amorphous 3:2:1 indium-gallium-zinc oxide, O atom (bonded to 2 In and 2 Ga at 1.88 to 2.29 Å), defect-free, quenched sample 7; r²SCAN with semicore states (remark: such values missed their lab check; a learned potential made the glass); ¹⁷O quadrupolar coupling constant C_Q 3.29 MHz
the aqueous cleavage of the Si-N bond of Si(NH2)2(OH)-NH2 (a cluster model of silicon nitride) by water (helped by NH3), 3 further explicit waters, etchant at 1 mol/L, direct path with no adduct; PBE0-D3(BJ)/SMD//B3LYP-D4 (remark: this method missed its lab check); ΔG(separated reactants → reactant complex) at 25 °C 8.4 kJ/mol; ΔG_TS vs. isolated reactants (Si–O formation + Si–N scission + H transfer, T = 25 °C) 55.4 kJ/mol; G(product complex) − G(separated reactants) at 25 °C -43.5 kJ/mol
bare monoclinic HfO2(-111), C atom (bonded to 3 H and N; C-N 1.45 Å; one of 7 alike) of intact adsorbed Zr(NMe2)4, coverage 0.76 per nm²; HSE06 ΔSCF on r²SCAN+rVV10 geometries (remark: not checked against measurements); C 1s core-level binding-energy shift relative to C bonded to 3 H and N in gaseous Zr(NMe2)4, averaged over 8 such atoms -0.33 eV
wurtzite ZnS alloyed with Ca at 4.17% of the cation sites, stress-free, one quasi-random Zn46Ca2S48 cell; r2SCAN meta-GGA (remark: not checked against measurements); ε_11^S (static, ⊥ c) 8.28; ε_33^S (static) 8.83; optical dielectric constant normal to the c-axis 5.28; ε_zz^∞ (z ∥ c) 5.38